An O atom (of a hydroxyl; neighbours Ga at 1.95 Å (which has 4 O), Zn at 2.19 Å (4 O), In at 2.39 Å (6 O); H at 0.972 Å; 0.97 Å from the defect) at interstitial H (charge -1; as a hydroxyl; nearest metals In at 2.5 Å, Ga at 2.5 Å, Ga at 2.6 Å, Zn at 2.6 Å and In at 3.1 Å) in amorphous InGaZnO4 of low density (5.53 g/cm³) was studied in r²SCAN (remark: not checked against measurements; a learned potential made the glass; metals trap two of the electrons, and in HSE06 such forms are almost never as stable as charge +1; includes a lasting rearrangement of the glass; without the cell's charged background, about 0.2 eV higher per unit of positive charge; with the core hole its sign may differ), where its O 1s binding energy shift in the initial-state approximation, relative to the O mean in the pristine film equals 1.27 eV and its initial-state contribution to the O 1s binding energy shift, referenced to the same atom with no defect present equals 0.93 eV.
Within PBEsol ΔSCF on r²SCAN geometries, a phosphorus–germanium defect pair (P_Si–Ge_Si) in alpha-quartz SiO2 (charge +1, atom: O with 1 P at 1.53 Å and 1 Ge at 1.80 Å, 1.5 Å from the defect) (remark: such values missed their lab check) is found to have an O 1s core-level shift relative to the perfect crystal of 2.08 eV.